{"compound": "TaAs", "space_group": "I41md, tetragonal", "method": "GGA-PBE", "remark": "doubtful", "computed energy separation between the highest filled and lowest empty states [eV]": 0.095}
{"compound": "W3GeSi5", "space_group": "Fmm2, orthorhombic", "system": "neutral Si vacancy defect (next to 1 Ge, 4 Si and 5 W), 27-atom cell", "method": "r²SCAN", "average outward breathing displacement of the defect's nearest neighbours [Å]": -0.004, "largest atomic shift in the host crystal [Å]": 0.129}
{"compound": "In2AlGaP4 (010)", "space_group": "Cm, monoclinic", "system": "4.0 Å film", "method": "r²SCAN", "surface energy σ [J/m2]": 0.65}
{"compound": "Pb5S4Se", "space_group": "C2/m, monoclinic", "method": "LDA", "computed energy separation between the highest filled and lowest empty states [eV]": 0.027}
{"compound": "InGaS2", "space_group": "Pmn21", "system": "(100) surface, 3.8 Å film", "method": "GGA-PBEsol", "CBM depth below vacuum [eV]": 4.47}
{"compound": "Si3Ge2Sn", "space_group": "P3m1", "system": "(11-20) surface, 6.0 Å film, hydrogen-capped", "method": "GGA-PBEsol", "CBM depth below vacuum [eV]": 3.38}
{"compound": "NbAsP", "space_group": "C2/m", "system": "(100) surface, 4.0 Å film", "method": "GGA-PBE", "mean nearest-neighbor separation [Å]": 2.539, "z_max − z_min of the slab's atomic positions [Å]": 1.854, "shortest interatomic distance [Å]": 2.484}
{"compound": "SrPd2As2", "space_group": "P4/mmm, tetragonal", "system": "In substitutional on Pd, 8.33% In", "method": "r²SCAN", "DOS within ~0.4 eV of E_F [states/eV per atom]": 0.306}
{"compound": "TiCu", "system": "(001)-oriented slab, about 12 Å thick, with W for the outermost Ti", "method": "GGA-PBEsol", "DOS within ~0.2 eV of E_F [states/eV per atom]": 0.929}
{"compound": "PtCoO2 delafossite (11-20)", "system": "7.0 Å film", "method": "GGA-PBEsol", "surface energy σ [J/m2]": 1.88}
{"compound": "TiGeSi (110)", "space_group": "F222, orthorhombic", "system": "4.2 Å film", "method": "GGA-PBE", "work function [eV]": 3.54}
{"compound": "ZrMoS4", "space_group": "P-6m2, hexagonal", "system": "As substitutional on S (next to 3 Zr), 1 in 16", "method": "GFN1-xTB (tight binding)", "remark": "doubtful: it relaxed to a cell whose proportions differ from the given one's by over 8%", "DOS within ~0.4 eV of E_F [states/eV per atom]": 0.350}
{"compound": "InGa2AlP4", "space_group": "Amm2, orthorhombic", "system": "neutral antisite Al on the In sublattice, 32-atom cell", "method": "LDA", "computed widest band gap in the vicinity of the Fermi level [eV]": 1.151, "computed energy separation between the highest filled and lowest empty states [eV]": 1.151}
{"compound": "Ti5NbN6", "space_group": "C2/m, monoclinic", "method": "MACE-MPA-0 (machine-learned potential)", "polycrystalline shear modulus in the Voigt-Reuss-Hill approximation [GPa]": 149.8, "VRH Young's modulus [GPa]": 376.0, "Hill-averaged Poisson ratio": 0.255, "longitudinal wave velocity of the polycrystalline aggregate [km/s]": 8.783, "speed of sound (shear waves, polycrystal) [km/s]": 5.037, "Debye temperature derived from elastic moduli [K]": 779.6}
{"compound": "Zr6AlSiC4", "space_group": "P-6m2, hexagonal", "system": "neutral Zr vacancy defect (site 2 of 3), 36-atom cell", "method": "GGA-PBEsol", "DOS within ~0.4 eV of E_F [states/eV per atom]": 0.305}
{"compound": "Cr2GaC MAX phase", "space_group": "P63/mmc, hexagonal", "system": "neutral C vacancy defect, 32-atom cell", "method": "GGA-PBEsol", "DOS within ~0.4 eV of E_F [states/eV per atom]": 0.809}